Calculated properties

SrPuBr4 in R-3m, No. 166
functional: r²SCAN+rVV10 shifted to the HSE06 gap
refractive index at 589 nm (across c): 2.30
refractive index at 589 nm (along c): 2.16

YCrBr6 in C2
functional: r²SCAN+U+rVV10 shifted to the HSE06 gap
refractive index at 589 nm (nearly perpendicular to the ab plane): 2.04
refractive index at 589 nm (at 5° from a): 2.09
refractive index at 589 nm (along b): 2.09